GGA-PBEsol predicts that a Ga_{Zn} center in BaP2Zn2 (space group I4/mmm) (25% Ga) has a N(E) within ~0.4 eV of EF of 0.234 states/eV per atom.

PBE+D3(BJ) predicts that a neutral V_{Bi} center (site 3 of 3) in Bi3SSbTe5 (space group P1) (30-atom cell) has an average outward displacement of the defect's nearest neighbors of -0.007 angstrom and a maximum host-atom displacement of 0.308 angstrom.